monoclinic (P21/c) ZrO2 with Ge on 6.25% of the cation sites, clamped to the polar phase's (111) plane at -2% biaxial strain, in its own lowest orientation, one quasi-random Zr30Ge2O64 cell
functional: r²SCAN+rVV10
remark: not checked against measurements; the monoclinic phase is strongly distorted
mean static dielectric constant at fixed strain: 22.3
out-of-plane static dielectric constant at constant strain, long axis about 55° and twofold axis about 55° off the film normal, the normal lying in its acute angle: 20.2
average ion-clamped dielectric constant ε_∞: 4.84
smallest eigenvalue of the static ε_r tensor at zero strain change: 16.3
middle principal static relative permittivity at fixed strain: 21.8
largest principal low-frequency dielectric constant, clamped (fixed strain): 28.6